Computed values

| Compound | Symmetry | Case | experiment | Theory | Result |
|---|---|---|---|---|---|
| La-Pt-Cu compound La2PtCu | No. 38 | -2.4% biaxial strain in the (100) plane | - | LAK | average DOS within approximately ±0.2 eV of the Fermi level 0.854 states/eV per atom; average Fermi velocity 4.074 10⁵ m/s |
| B11 TiAu | No. 129 | - | - | r²SCAN+SOC | average DOS within approximately ±0.2 eV of the Fermi level 0.509 states/eV per atom; average Fermi velocity 4.316 10⁵ m/s |
| Sc-Rh-Ni compound Sc2RhNi | No. 123 | on the lattice of Sc2RhPd | - | DFT-PBEsol | average DOS within approximately ±0.2 eV of the Fermi level 0.516 states/eV per atom; average Fermi velocity 5.020 10⁵ m/s |
| YTi2InC | P4/mmm | - | - | WC | average DOS within approximately ±0.2 eV of the Fermi level 0.858 states/eV per atom |
| Ru-Pd compound RuPd5 | No. 189 | - | - | N12 | average DOS within approximately ±0.2 eV of the Fermi level 1.995 states/eV per atom |
| MgAu3 | I4/mmm | - | - | rMS-RPBEl | average DOS within approximately ±0.2 eV of the Fermi level 0.298 states/eV per atom; average Fermi velocity 11.19 10⁵ m/s |
| Fe3Si | Fm-3m | -2.4% uniaxial strain along [110] | unstrained Fe3Si (DO3, Fm-3m): ordered moment 2.2 μB (for Fe, Fe [B] site, 8 Fe neighbours) | rMS-RPBEl | average DOS within approximately ±0.2 eV of the Fermi level 0.750 states/eV per atom; average Fermi velocity 2.757 10⁵ m/s; spin polarization near the Fermi level -9.88 %; largest single-site spin moment (m_max) 2.533 μ_B; strain-induced change in total energy 6.118 meV per atom; uniaxial stress (+ tensile, − compressive) -5.912 GPa |
| Mg-Hf-Co-Ga compound MgHfCoGa | No. 216 | on the lattice of MgHfRhGa | - | PBEsol+SOC | average DOS within approximately ±0.2 eV of the Fermi level 0.613 states/eV per atom; largest single-site spin moment (m_max) 0.579 μ_B; highest atom-resolved orbital moment mL in absolute value 0.049 μ_B |
| InAlSe2Te | No. 8 | -0.8% biaxial strain in the (001) plane | - | TM | average DOS within approximately ±0.2 eV of the Fermi level 0.078 states/eV per atom |
| RuCu2Al | Pmmm | - | - | DFT-HSE06 | average DOS within approximately ±0.2 eV of the Fermi level 0.242 states/eV per atom; average Fermi velocity 6.765 10⁵ m/s |
| Ti-Co-Al compound Ti2Co3Al | No. 166 | - | - | MS-B86bl | average DOS within approximately ±0.2 eV of the Fermi level 0.839 states/eV per atom |
| InAu2Sb | R-3m | - | - | DFT-PBEsol | average DOS within approximately ±0.2 eV of the Fermi level 0.436 states/eV per atom; average Fermi velocity 11.07 10⁵ m/s |